Computed values

Calculations on the reaction Zr* + F* + SiBr4(g) → ZrBr* + SiFBr3(g) at a top Zr atom (originally bonded to 6 F) on non-crystalline ZrF4 (in-plane supercell area: 1.39 nm2) with HSE06-D3(BJ)//r2SCAN+rVV10 (remark: not checked against measurements; one site of one small amorphous model) yield a reaction energy of the ligand's uptake of -0.26 eV.
Calculations on the reaction Hf(OH)* + Cl* + H2O(g) → Hf(OH)2* + HCl(g) at a top Hf atom (originally bonded to 4 O and 3 Cl) on chlorinated m-HfO2(-111), Cl areal density 9.2 × 10¹⁴ cm⁻² (in-plane supercell area: 1.31 nm2) with RPBE//r2SCAN+rVV10 (remark: not checked against measurements; a state may be metastable; includes the strain of a crowded layer; may include a rearrangement of the surface) yield a reaction energy of the ligand's uptake of -0.71 eV.
Calculations on the reaction Al(acnac)2* + F* + Hacnac(g) → Al(acnac)3* + HF(g) (acnac = 4-iminopent-2-en-2-olate) at a top Al atom (originally bonded to 5 F) on surface site with coordination number 5 on α-AlF3(01-12) (in-plane supercell area: 1.92 nm2) with RPBE//r2SCAN+rVV10 (remark: not checked against measurements; a state may be metastable) yield a reaction energy of the ligand's uptake of 1.71 eV.
With RPBE//r2SCAN+rVV10, we obtain for the reaction Al(OiPr)2* + iPrOH(g) → Al(OiPr)3* + H* (on O) at a top Al atom (originally bonded to 3 O) on clean (0001) facet of α-Al2O3 (in-plane supercell area: 1.37 nm2) (remark: not checked against measurements) a reaction energy of the ligand's uptake of -2.17 eV.
Calculations on the reaction YI2* + F* + HI(g) → YI3* + HF(g) at a top Y atom (originally bonded to 8 F) on (010) YF3 surface (in-plane supercell area: 1.66 nm2) with r2SCAN+rVV10 (remark: not checked against measurements) yield a reaction energy of the ligand's uptake of 0.25 eV.
Calculations on the reaction Sn* + F* + SiI4(g) → SnI* + SiFI3(g) at a top Sn atom (originally bonded to 5 O and 1 F) on fluorinated rutile SnO2(110), with 9.3 F per nm² (1.29 nm² cell) with RPBE//r2SCAN+rVV10 (remark: not checked against measurements; sensitive to the slab's thickness) yield a reaction energy of the ligand's uptake of -0.71 eV.
With ωB97M-V//r2SCAN+rVV10, we obtain for the reaction Hf* + F* + SiCl4(g) → HfCl* + SiFCl3(g) at a top Hf atom (originally bonded to 6 F) on (-111) HfF4 surface (in-plane supercell area: 1.78 nm2) (remark: not checked against measurements) a reaction energy of the ligand's uptake of -0.31 eV.
With RPBE//r2SCAN+rVV10, we obtain for the reaction Sn* + CO(g) → Sn(CO)* at a top Sn atom (originally bonded to 6 F) on SnF4(001) (1.65 nm² cell) (remark: not checked against measurements; a state may be metastable) a reaction energy of the ligand's uptake of 0.13 eV.
With HSE06-D3(BJ)//r2SCAN+rVV10, we obtain for the reaction MgCl2(PEt3)* + PEt3(g) → MgCl2(PEt3)2* at a top Mg atom (originally bonded to 5 O) on (100)-oriented MgO with a clean surface (in-plane supercell area: 1.41 nm2) (remark: not checked against measurements; a state may be metastable; crowded by its periodic images) a reaction energy of the ligand's uptake of -0.78 eV.
With HSE06-D3(BJ)//r2SCAN+rVV10, we obtain for the reaction Al(OCH3)2* + F* + Si(CH3)3(OCH3)(g) → Al(OCH3)3* + SiF(CH3)3(g) at a top Al atom (originally bonded to 3 N and 3 F) on AlN(0001) with 0.75 ML F (relative to top-layer Al) (in-plane supercell area: 1.33 nm2) (remark: not checked against measurements; a state may be metastable; the polar slab has an unscreened field) a reaction energy of the ligand's uptake of -0.49 eV.
With RPBE//r2SCAN+rVV10, we obtain for the reaction Ti* + F* + H(Me2amd)(g) → Ti(Me2amd)* + HF(g) (Me2amd = N,N'-dimethylacetamidinate) at a top Ti atom (originally bonded to 4 O and 2 F) on fluorinated anatase TiO2(101), with 10.3 F per nm² (1.16 nm² cell) (remark: not checked against measurements) a reaction energy of the ligand's uptake of 1.17 eV.
With r2SCAN+rVV10, we obtain for the reaction Hf(CF3COO)3* + F* + CF3COOH(g) → Hf(CF3COO)4* + HF(g) at a top Hf atom (originally bonded to 6 F; already out on the surface, 6.3 Å from its lattice site) on fluorinated m-HfO2(-111), F areal density 18.3 × 10¹⁴ cm⁻² (for a reconstructed variant of the surface, lateral cell area 1.31 nm²) (remark: not checked against measurements; crowded by its periodic images; includes a rearrangement of the surface; the surface has many rebuilt forms, and lower ones may exist; the surface is metastable, as it has a lower form) a reaction energy of the ligand's uptake of -0.56 eV.
With HSE06-D3(BJ)//r2SCAN+rVV10, we obtain for the reaction Si(OCH3)3* + CH3OH(g) → Si(OCH3)4* + H* (on O) at a top Si atom (originally bonded to 4 O) on amorphous SiO2 with 1.4 free OH per nm² (1.45 nm² cell) (remark: not checked against measurements; a state may be metastable; another Si also takes a fifth neighbour, which the equation doesn't show; one patch of a glass that a learned potential made; the site is in a strained three-membered ring; the surface is metastable, as it has a lower form) a reaction energy of the ligand's uptake of -0.42 eV.
Calculations on the reaction Ga* + F* + CF3COOH(g) → Ga(CF3COO)* + HF(g) at a top Ga atom (originally bonded to 5 F) on GaF3(01-12) at its fivefold site (2.01 nm² cell) with rev-vdW-DF2//r2SCAN+rVV10 (remark: not checked against measurements) yield a reaction energy of the ligand's uptake of -0.87 eV.
Calculations on the reaction Pb* + F* + HCl(g) → PbCl* + HF(g) at a top Pb atom (originally bonded to 7 F) on β-PbF2(111) (1.35 nm² cell) with ωB97M-V//r2SCAN+rVV10 (remark: not checked against measurements; may include a rearrangement of the surface) yield a reaction energy of the ligand's uptake of -0.42 eV.
Calculations on the reaction ZrBr3* + F* + HBr(g) → ZrBr4* + HF(g) at the added Zr atom (originally bonded to 6 F) on β-ZrF4(100) carrying one extra ZrF4 formula unit (in-plane supercell area: 1.54 nm2) with RPBE//r2SCAN+rVV10 (remark: not checked against measurements; a state may be metastable) yield a reaction energy of the ligand's uptake of 0.07 eV.